Computed values

Calculations on GeSi2O6 (C222) with GGA-PBEsol (remark: doubtful) yield a hole mass (harmonic mean over directions) of 3.105 m_e. Calculations on karrooite (magnesium dititanate) (Cmcm) ((100) biaxial strain, ε = -2%) with r²SCAN (remark: doubtful) yield a hole mass (harmonic mean over directions) of 1.013 m_e. With GGA-PBE, we obtain for GaAl4Sb5 (R3m) ((0001) biaxial strain, ε = +0.75%) a hole mass (harmonic mean over directions) of 0.110 m_e, an energy relative to the unstrained cell of 1.113 meV/atom and a mean in-plane stress, positive in tension of 0.797 GPa. Calculations on kyanite (Al2SiO5) with mBJ yield a hole mass (harmonic mean over directions) of 2.781 m_e. With GGA-PBEsol, we obtain for CaPbHf2O6 (P4/mmm) (remark: doubtful) a hole mass (harmonic mean over directions) of 0.519 m_e. Calculations on calcite-type nitrate of soda ((11-20) biaxial strain, ε = -1.5%) with GGA-PBE (remark: doubtful) yield a hole mass (harmonic mean over directions) of 6.961 m_e. With mBJ, we obtain for SnSi3O8 (P-4) (remark: doubtful) a hole mass (harmonic mean over directions) of 7.001 m_e. Calculations on Pb2SbNbO6 (Amm2) ((001) biaxial strain, ε = +1.2%) with GGA-PBEsol yield a hole mass (harmonic mean over directions) of 0.447 m_e, an energy relative to the unstrained cell of 1.424 meV/atom and a mean in-plane stress, positive in tension of 1.325 GPa. Calculations on a two-dimensional structure of Sb4Se5S (in-plane uniaxial ε = +1.6%, ⊥ shortest lattice translation) with GGA-PBEsol yield a hole mass (harmonic mean over directions) of 0.733 m_e, an energy relative to the unstrained cell of 0.494 meV/atom and a uniaxial stress, positive in tension of 0.392 N/m. Calculations on SnSi5N8 (R-3m) with GFN1-xTB (tight binding) yield a hole mass (harmonic mean over directions) of 0.738 m_e, a shear modulus (Hill average) of 173.6 GPa, a Young's modulus (Hill average) of 416.0 GPa, an elastic constant C11 of 449.7 GPa and an elastic constant C12 of 100.0 GPa. Calculations on TaOCl3 (P42/mnm) (under 1.5 GPa) with rev-vdW-DF2 yield a hole mass (harmonic mean over directions) of 1.422 m_e. With r²SCAN, we obtain for cotunnite (PbCl2) (Pnma) (+4.5% biaxial strain in the (001) plane) (remark: doubtful) a hole mass (harmonic mean over directions) of 3.802 m_e. Calculations on GaAlAsSb (P3m1) with mBJ yield a hole mass (harmonic mean over directions) of 0.204 m_e. Calculations on zinc metasilicate (ZnSiO3) (R32) (ε_[0001] = -2%, uniaxial) with GGA-PBEsol (remark: doubtful) yield a hole mass (harmonic mean over directions) of 1.287 m_e. Calculations on TiO2 (Pca21) (on the lattice of HfO2) with r²SCAN yield a hole mass (harmonic mean over directions) of 1.286 m_e. Measurements on unstrained TiO2 (anatase, I41/amd) find a hole mass of 0.8 m_e. With LDA, we obtain for CdHfCl6 (R-3m) a hole mass (harmonic mean over directions) of 3.713 m_e.